DFT results

N1 Ti2 in P4₂/mnm, migration of the Cl interstitial, host N pushed off its site and replaced by Cl in the relaxed initial state by r2SCAN+rVV10 on rescaled r2SCAN geometries (remark: not checked against measurements; the lowest interstitial has a host atom off its site, which may take a high barrier to reach; in the undisturbed crystal it would dissolve less, bind to vacancies more strongly and perhaps move faster; reaching this path from the most stable site may cost more) -> migration energy for three-dimensional diffusion excluding zero-point energy 2.81 eV, migration energy Em for three-dimensional diffusion including r2SCAN ZPE 2.80 eV
N6 Ta5 in P6₃/mcm, migration of the O interstitial by PBEsol on rescaled r2SCAN geometries (remark: not checked against measurements; the real crystal is probably full of vacancies, unlike this ideal one; a lower path may have been missed) -> migration energy for three-dimensional diffusion excluding zero-point energy 2.47 eV, migration energy Em for three-dimensional diffusion including r2SCAN ZPE 2.47 eV
N1 Ti1 in Fm-3m, migration of the P interstitial, host N pushed off its site and replaced by P in the relaxed initial state by RPBE on rescaled r2SCAN geometries (remark: not checked against measurements; the small cell strains the interstitial, raising its energy; the small cell strains the saddle, raising its energy; a lower path may have been missed) -> migration energy for three-dimensional diffusion excluding zero-point energy 1.67 eV, migration energy Em for three-dimensional diffusion including r2SCAN ZPE 1.64 eV
Mo in Im-3m, migration of the I interstitial by r2SCAN+rVV10 on rescaled r2SCAN geometries (remark: not checked against measurements; the small cell strains the interstitial, raising its energy; the small cell strains the saddle, raising its energy) -> migration energy for three-dimensional diffusion excluding zero-point energy 0.56 eV, migration energy Em for three-dimensional diffusion including r2SCAN ZPE 0.55 eV
TiSi in Pnma, Br migration by the interstitial mechanism, at rest Br takes a site of Si and pushes that atom out by PBEsol on rescaled r2SCAN geometries (remark: not checked against measurements; the lowest interstitial has a host atom off its site, which may take a high barrier to reach; in the undisturbed crystal it would dissolve less, bind to vacancies more strongly and perhaps move faster; the small cell strains the interstitial, raising its energy; the small cell strains the saddle, raising its energy; reaching this path from the most stable site may cost more) -> migration energy for three-dimensional diffusion excluding zero-point energy 1.77 eV, migration energy Em for three-dimensional diffusion including r2SCAN ZPE 1.76 eV
Al3 Ni2 in P-3m1, migration of the N interstitial by PBEsol on rescaled r2SCAN geometries (remark: not checked against measurements; the lowest interstitial has a host atom off its site, which may take a high barrier to reach; in the undisturbed crystal it would dissolve less, bind to vacancies more strongly and perhaps move faster; one hop wasn't confirmed by a DFT saddle, so a barrier may be higher; reaching this path from the most stable site may cost more) -> migration energy for three-dimensional diffusion excluding zero-point energy 1.88 eV, migration energy Em for three-dimensional diffusion including r2SCAN ZPE 1.87 eV
C1 W2 in P-31m, migration of the Cl interstitial by RPBE on rescaled r2SCAN geometries (remark: not checked against measurements; the barrier for three-dimensional diffusion is at rougher settings; reaching this path from the most stable site may cost more) -> migration energy for three-dimensional diffusion excluding zero-point energy 2.12 eV, migration energy Em for three-dimensional diffusion including r2SCAN ZPE 2.11 eV
C1 Ta2 in P-3m1, migration of the N interstitial by PBEsol on rescaled r2SCAN geometries (remark: not checked against measurements) -> migration energy for three-dimensional diffusion excluding zero-point energy 3.91 eV, migration energy Em for three-dimensional diffusion including r2SCAN ZPE 3.89 eV
O2 Ru1 in P4₂/mnm, migration of the P interstitial by RPBE on rescaled r2SCAN geometries (remark: not checked against measurements; run without spin, though r2SCAN would give the crystal moments; a lower path may have been missed) -> migration energy for three-dimensional diffusion excluding zero-point energy 1.77 eV, migration energy Em for three-dimensional diffusion including r2SCAN ZPE 1.74 eV